{"formula": "antifluorite dimagnesium silicide", "case": "Nb(Mg), 3.85% Nb", "xc": "DFT-LDA", "remark": "doubtful", "net spin moment of the cell [μB]": 1.04}